## PrFe4As12 [Im-3]
DFT (r2SCAN) results
E_form: -0.3 eV atom⁻¹

## LaMgNi4 [F-43m]
PBEsol+DMFT at 600 K with a fixed double counting results
share of the density of states projected onto magnetic ions at the poorer gap edge in dynamical mean-field theory (0 if there is no gap or a wide band sets it): 0.00 %

## TiMoRe₂ [No. 225]
DFT (r2SCAN) results
D_calc: 14.23 g cm⁻³
formation energy with respect to competing phases: -30 meV per atom
E_coh: 6.69 eV atom⁻¹
DOS(E_F): 0.32 per eV per atom

## MgCoO₂ [No. 11]
r²SCAN+U results
cell volume per atom: 9 Å³/atom

## α-quartz-type BeF₂
AFQMC on cohesion (with the RPA's size correction) results
AFQMC cohesive energy: 5.26 eV atom⁻¹
correlation fraction of the cohesive energy (E_coh^corr/E_coh): 19 %
expt.: BeF2 (phase not stated): cohesive energy = 5.13 eV per atom (heats of formation)

## SrAg9Al2 [I41/amd]
DFT (r2SCAN) results
E_form: -0.1 eV atom⁻¹

## MgMo₂O₄ [No. 227]
derived from the RPA on the spins' coupling (on r²SCAN+U's orbitals) results
E_FM − E_AFM for the lowest antiparallel configuration (RPA): 328 meV per magnetic atom

## Mn₃Pd₁₂Cd [No. 123]
DFT (r2SCAN) results
bulk modulus: 160 GPa